Ca8Pd2Au3 (Cmmm, No. 65) by r²SCAN => unscreened plasma energy of free electrons 2.65 eV, least unscreened plasma energy over polarisations 2.50 eV, lowest plasmon 10.26 eV, plasmonic quality −ε1/ε2 at 633 nm 1.4, sunlight absorbed by an opaque piece 34 %, daylight through a 10 nm film 49 %
MgRhAuZn (Pmmm, No. 47) by r²SCAN => unscreened plasma energy of free electrons 5.20 eV, least unscreened plasma energy over polarisations 4.18 eV, plasmonic quality −ε1/ε2 at 633 nm 0.16, sunlight absorbed by an opaque piece 40 %, daylight through a 10 nm film 29 %, width of hyperbolic range 0.00 eV
Li2Mg2PdCuSn2 (P-4m2, No. 115) by r²SCAN => unscreened plasma energy of free electrons 4.93 eV, least unscreened plasma energy over polarisations 4.50 eV, lowest plasmon 1.40 eV, width of clear window above plasmon 0.00 eV, sunlight absorbed by an opaque piece 46 %, daylight through a 10 nm film 24 %
ordered Ta1.5Nb1.5Sb (Pmm2, No. 25) by r²SCAN => unscreened plasma energy of free electrons 2.47 eV, lowest plasmon 20.39 eV, sunlight absorbed by an opaque piece 41 %, daylight through a 10 nm film 16 %, width of hyperbolic range 0.00 eV, mean interband ε2 from 800 to 2500 nm 46
Ag3Te2Cl2 (C2/m, No. 12) by r²SCAN+rVV10 => unscreened plasma energy of free electrons 2.31 eV, least unscreened plasma energy over polarisations 1.21 eV, lowest plasmon 15.15 eV, sunlight absorbed by an opaque piece 72 %, daylight through a 10 nm film 73 %, width of hyperbolic range 0.76 eV
W2Rh9Zn (P4/mmm) by r²SCAN => unscreened plasma energy of free electrons 4.93 eV, least unscreened plasma energy over polarisations 4.05 eV, sunlight absorbed by an opaque piece 32 %, daylight through a 10 nm film 7 %, width of hyperbolic range 0.00 eV, mean interband ε2 from 800 to 2500 nm 57
LaPt2Sb2 (P2_1/m, No. 11) by r²SCAN => unscreened plasma energy of free electrons 3.51 eV, least unscreened plasma energy over polarisations 2.63 eV, lowest plasmon 13.33 eV, sunlight absorbed by an opaque piece 46 %, daylight through a 10 nm film 26 %, width of hyperbolic range 0.00 eV
Ba2Pd3PtGa4 (P-4m2, No. 115) by r²SCAN => unscreened plasma energy of free electrons 4.35 eV, least unscreened plasma energy over polarisations 2.88 eV, lowest plasmon 11.53 eV, plasmonic quality −ε1/ε2 at 633 nm 0.88, sunlight absorbed by an opaque piece 33 %, daylight through a 10 nm film 37 %
Ag2Au8Ge (P4/mmm, No. 123) by r²SCAN => unscreened plasma energy of free electrons 7.25 eV, least unscreened plasma energy over polarisations 7.03 eV, plasmonic quality −ε1/ε2 at 633 nm 2.5, sunlight absorbed by an opaque piece 21 %, daylight through a 10 nm film 47 %, width of hyperbolic range 0.00 eV
ScNiRhAl (F-43m) by r²SCAN => unscreened plasma energy of free electrons 5.42 eV, lowest plasmon 15.40 eV, plasmonic quality −ε1/ε2 at 633 nm 0.06, sunlight absorbed by an opaque piece 45 %, daylight through a 10 nm film 40 %, mean interband ε2 from 800 to 2500 nm 18
Y3Pd2Sn4 (C2/m, No. 12) by r²SCAN => unscreened plasma energy of free electrons 3.16 eV, least unscreened plasma energy over polarisations 2.69 eV, lowest plasmon 13.26 eV, sunlight absorbed by an opaque piece 49 %, daylight through a 10 nm film 27 %, width of hyperbolic range 0.00 eV
BaPtZn4 (Pmma, No. 51) by r²SCAN => unscreened plasma energy of free electrons 4.32 eV, least unscreened plasma energy over polarisations 2.71 eV, lowest plasmon 10.46 eV, plasmonic quality −ε1/ε2 at 633 nm 0.79, sunlight absorbed by an opaque piece 34 %, daylight through a 10 nm film 37 %
Ca6Ag5Au (Cmmm, No. 65) by r²SCAN => unscreened plasma energy of free electrons 5.90 eV, least unscreened plasma energy over polarisations 5.85 eV, lowest plasmon 10.25 eV, plasmonic quality −ε1/ε2 at 633 nm 0.89, sunlight absorbed by an opaque piece 29 %, daylight through a 10 nm film 50 %
La2PtAl (Amm2, No. 38) by r²SCAN => unscreened plasma energy of free electrons 3.02 eV, least unscreened plasma energy over polarisations 2.62 eV, lowest plasmon 11.24 eV, plasmonic quality −ε1/ε2 at 633 nm 0.33, sunlight absorbed by an opaque piece 41 %, daylight through a 10 nm film 28 %
Mg4Ag5 (P6_3/mcm, No. 193) by r²SCAN => unscreened plasma energy of free electrons 6.28 eV, lowest plasmon 7.96 eV, plasmonic quality −ε1/ε2 at 633 nm 1.3, sunlight absorbed by an opaque piece 18 %, daylight through a 10 nm film 28 %, width of hyperbolic range 0.00 eV
ScAgAl (P-62m, No. 189) by r²SCAN => unscreened plasma energy of free electrons 2.94 eV, least unscreened plasma energy over polarisations 1.32 eV, lowest plasmon 12.37 eV, plasmonic quality −ε1/ε2 at 633 nm 0.14, sunlight absorbed by an opaque piece 41 %, daylight through a 10 nm film 24 %
CeNi (Cmcm) by r²SCAN => unscreened plasma energy of free electrons 3.92 eV, least unscreened plasma energy over polarisations 3.24 eV, lowest plasmon 13.02 eV, plasmonic quality −ε1/ε2 at 633 nm 0.05, sunlight absorbed by an opaque piece 41 %, daylight through a 10 nm film 20 %
LaPd3Zn9 (C2/m, No. 12) by r²SCAN => unscreened plasma energy of free electrons 4.47 eV, least unscreened plasma energy over polarisations 4.18 eV, lowest plasmon 12.16 eV, plasmonic quality −ε1/ε2 at 633 nm 0.76, sunlight absorbed by an opaque piece 29 %, daylight through a 10 nm film 30 %
Zr3Ir2 (P-3m1) by r²SCAN => unscreened plasma energy of free electrons 4.43 eV, least unscreened plasma energy over polarisations 4.21 eV, lowest plasmon 13.27 eV, sunlight absorbed by an opaque piece 47 %, daylight through a 10 nm film 27 %, width of hyperbolic range 0.00 eV
Sc6NiGe2 (P-62m, No. 189) by r²SCAN => unscreened plasma energy of free electrons 2.32 eV, least unscreened plasma energy over polarisations 1.34 eV, lowest plasmon 14.84 eV, sunlight absorbed by an opaque piece 50 %, daylight through a 10 nm film 31 %, width of hyperbolic range 0.00 eV
Mg3NiRu2Sn3 (P-62m) by r²SCAN => unscreened plasma energy of free electrons 3.39 eV, least unscreened plasma energy over polarisations 2.92 eV, lowest plasmon 16.71 eV, sunlight absorbed by an opaque piece 47 %, daylight through a 10 nm film 36 %, width of hyperbolic range 0.00 eV
RaTeSe2 (Pm) by r²SCAN+rVV10 => unscreened plasma energy of free electrons 1.68 eV, least unscreened plasma energy over polarisations 0.22 eV, lowest plasmon 12.23 eV, sunlight absorbed by an opaque piece 60 %, daylight through a 10 nm film 61 %, width of hyperbolic range 0.52 eV
LiRhPdIn (F-43m, No. 216) by r²SCAN => unscreened plasma energy of free electrons 5.40 eV, plasmonic quality −ε1/ε2 at 633 nm 0.31, sunlight absorbed by an opaque piece 39 %, daylight through a 10 nm film 27 %, mean interband ε2 from 800 to 2500 nm 24
Ti5Te (P-62m, No. 189) by r²SCAN => unscreened plasma energy of free electrons 2.86 eV, least unscreened plasma energy over polarisations 2.67 eV, lowest plasmon 18.26 eV, plasmonic quality −ε1/ε2 at 633 nm 0.03, sunlight absorbed by an opaque piece 41 %, daylight through a 10 nm film 18 %